We ran r²SCAN+rVV10 with HSE06 band edges on a film of RhSi(110) on Ca2SnO4(101), lattice match 2 (remark: this method failed a lab check: a barrier's change between two metals on one substrate) and found that its electron Schottky barrier is 1.44 eV and its hole Schottky barrier is 3.04 eV. When Na(100)/BaZrO3(100) is calculated with r²SCAN+rVV10 (remark: this method failed a lab check: work of separation), the work of separation per unit area is 0.835 J/m^2. We ran r²SCAN+rVV10 on NaBr(100)/PbZrO3(001) and found that its work of separation per unit area is 0.945 J/m^2, its shortest distance across the interface is 2.51 angstrom and its interface dipole Δ is 0.978 eV. When a film of WSi2(001) on BaSiO3(001) is calculated with r²SCAN+rVV10 with HSE06 band edges (remark: this method failed a lab check: a barrier's change between two metals on one substrate), the electron Schottky barrier is 2.03 eV and the hole Schottky barrier is 4.43 eV. When CoSi deposited on Ga2AsSb(001) is calculated with r²SCAN with HSE06 band edges (remark: this method failed a lab check: a barrier's change between two contacts on one III–V crystal; this method failed a lab check: a barrier's change between two nitrides or other such compounds on Si or Ge), the electron Schottky barrier is 0.0948 eV and the hole Schottky barrier is 0.317 eV. We ran r²SCAN on Co3Si in No. 225 and found that its calculated density is 7.99 g/cm3, its E_hull (compound itself excluded from the hull) is -1 meV atom⁻¹, its cohesive energy (E_coh) is 4.95 eV per atom and its DOS at the Fermi level is 0.70 per eV per atom. When GeSb2Te4(0001)/YNbO4(010) is calculated with r²SCAN+rVV10, the work of separation per unit area is 0.317 J/m^2, the shortest distance across the interface is 3.21 angstrom and the interface dipole Δ is -0.226 eV. When Nb(100)/hexagonal GaN(10-10) is calculated with r²SCAN+rVV10, the shortest distance across the interface is 2.13 angstrom and the interface dipole Δ is -0.358 eV. We ran r²SCAN+rVV10 on SrF2(110)/AlInN2(100) [wurtzite (11-20)] and found that its work of separation per unit area is 1.05 J/m^2, its shortest distance across the interface is 1.78 angstrom and its interface dipole Δ is -2.60 eV. When the Mg0.125Zn0.875O–ZnO heterointerface grown on Mg0.125Zn0.875O(0001) is calculated with HSE06 + spin-orbit coupling (remark: this method failed a lab check: barrier for holes), the ΔEv (first layer relative to the second layer) is -0.0919 eV. We ran r²SCAN+rVV10 on KLuS2(0001)/rhombohedral Al2O3(0001) and found that its work of separation per unit area is 0.760 J/m^2, its shortest distance across the interface is 2.47 angstrom and its interface dipole Δ is -2.65 eV. When the PtTeSe/MoSeS vdW heterojunction is calculated with r²SCAN+rVV10, the binding energy Eb is 16.3 meV/Å^2, the d_interlayer is 3.34 angstrom and the interface dipole Δ is -0.00231 eV. When P63/mmc MoTe2(0001) on P212121 ZnO2H2(010) is calculated with r²SCAN+rVV10 with HSE06 band edges, the ΔEv (film relative to the substrate) is 2.20 eV and the ΔEc (film relative to the substrate) is -1.51 eV. We ran r²SCAN+rVV10 on PtSi(011)/GeS2(001) (remark: this method failed a lab check: work of separation) and found that its work of separation per unit area is 0.760 J/m^2. When the Au(100)–ML SnSe interface is calculated with r²SCAN+rVV10 with HSE06 band edges (remark: this method failed a lab check: a barrier's change between two contacts, against spectra), the electron Schottky barrier is 0.909 eV and the hole Schottky barrier is 0.636 eV. When a film of Zr5Ge3(10-10) on MoSe2(0001) is calculated with r²SCAN+rVV10 with HSE06 band edges (remark: this method failed a lab check: a barrier's change between two metals on one substrate), the electron Schottky barrier is 0.484 eV and the hole Schottky barrier is 0.918 eV. We ran r²SCAN+rVV10 on ScGe2(010)/Pd4Se(001) and found that its work of separation per unit area is 3.94 J/m^2, its shortest distance across the interface is 2.47 angstrom and its contact potential difference V_CPD is 0.361 eV. We ran r²SCAN on TiFe6Ge6 in No. 191 and found that its K0 is 142 GPa. When a film of HfN(100) on InGaP2(112) [zincblende (110)] is calculated with r²SCAN+rVV10 with HSE06 band edges (remark: this method failed a lab check: a barrier's change between two metals on one substrate), the electron Schottky barrier is 1.31 eV and the hole Schottky barrier is 0.470 eV. When a ZnAl2S4(110)/InGaP2(100) [zincblende (110)] junction is calculated with r²SCAN+rVV10 with HSE06 band edges, the ΔEv (film relative to the substrate) is -1.46 eV and the ΔEc (film relative to the substrate) is 0.172 eV. When Pbam Ti9Se2(010) on Fm-3m SrSe(100) is calculated with r²SCAN+rVV10 with HSE06 band edges (remark: this method failed a lab check: a barrier's change between two metals on one substrate), the electron Schottky barrier is 0.595 eV and the hole Schottky barrier is 2.35 eV. When CuGa3As2Se2 in No. 115 is calculated with r²SCAN, the K0 is 71 GPa. When the ZrSe2/ZrS2 vdW heterojunction is calculated with r²SCAN+rVV10 with HSE06 band edges (remark: this method failed a lab check: barrier for holes), the ΔEv (bottom layer relative to the top layer) is -0.988 eV. When P63/mmc Er(0001) on P63/mmc WS2(0001) is calculated with r²SCAN+rVV10 (remark: this method failed a lab check: work of separation), the work of separation per unit area is 1.51 J/m^2. We ran r²SCAN+rVV10 on ThOS(001)/InP(110) and found that its work of separation per unit area is 0.827 J/m^2, its shortest distance across the interface is 2.60 angstrom and its interface dipole Δ is -0.0702 eV. When ScPt3(100)/LiO(10-10), lattice match 3 is calculated with r²SCAN+rVV10 (remark: this method failed a lab check: work of separation), the work of separation per unit area is 3.49 J/m^2. We ran r²SCAN+rVV10 with HSE06 band edges on P21/m HfTe3(001) on P4/nmm LaCuOS(102) (remark: this method failed a lab check: a barrier's change between two metals on one substrate) and found that its electron Schottky barrier is 2.22 eV and its hole Schottky barrier is 0.639 eV. We ran r²SCAN+rVV10 on the TaN(100)–ML ZrS2 interface (remark: the sheet didn't stay whole) and found that its Wad (unrelaxed) is 2.15 J/m^2, its out-of-plane spacing between the 2D layer and the electrode is 2.49 angstrom, its WF of the contact is 3.13 eV and its change in E_vac after adding the 2D layer is 2.06 eV. When a Ru(0001) coating on ZrN(110) (rock salt type) is calculated with r²SCAN+rVV10, the interface separation energy is 3.56 J/m^2, the work of adhesion (lesser of the work of separation and twice the metal surface energy) is 3.56 J/m^2, the contact angle is 84.3 degrees and the vertical distance across the interface is 2.19 angstrom. We ran HSE06 + spin-orbit coupling on the Zn0.1875Mg0.8125Se–MgS0.4375Te0.5625 heterointerface grown on InP(110) and found that its ΔEc (second layer relative to the first layer) is 0.391 eV, its ΔEv (first layer relative to the second layer) is -0.915 eV, its calculated band gap Eg of the first layer is 3.21 eV and its calculated band gap Eg of the second layer is 2.69 eV. When an InS(010)/CdTe(110) junction is calculated with r²SCAN+rVV10 with HSE06 band edges, the ΔEv (film relative to the substrate) is -0.374 eV and the ΔEc (film relative to the substrate) is 0.223 eV. We ran r²SCAN+rVV10 on Ca4Sb2O(001)/YPO4(110) and found that its work of separation per unit area is 0.501 J/m^2, its shortest distance across the interface is 2.38 angstrom and its interface dipole Δ is 0.0932 eV.